First-principles data

## AgLuSn in P63mc, using the ScAgSn cell parameters
DFT (r2SCAN) results
avg. NN distance rNN: 2.804 angstrom
⟨d⟩ from the Lu site to its 14 NNs: 3.249 angstrom

## GeLiP in R3m
DFT (PBEsol) results
electron effective mass: 0.26 m_e

## Cu3InS2 in C2/m
hybrid DFT (HSE06) results
formation energy: -0.27 eV atom⁻¹

## S3Zr in P21/m, under uniaxial strain of -1.5% in the [010] direction
rVV10 results
remark: without LO-TO splitting
maximum zone-center phonon frequency (no LO-TO splitting): 498 cm^-1
experiment: unstrained S3Zr (P21/m): highest zone-centre phonon = 527 cm⁻¹ (298 K, Ag mode, Raman)

## Zr2Si3C5 in Imm2
DFT (r2SCAN) results
formation energy: -0.23 eV atom⁻¹

## Se4Te3Y4 in C2/m
TM results
remark: doubtful
electron effective mass: 0.52 m_e

## BeCs4Sb2 in R-3m, using the Cs4BeAs2 cell parameters
DD-RSH-CAM results
calculated bandgap: 2.55 eV

## Al4Ir in R-3m
RPA@PBEsol results
remark: doubtful: it includes the strain energy of another functional's geometry
formation energy: -0.27 eV atom⁻¹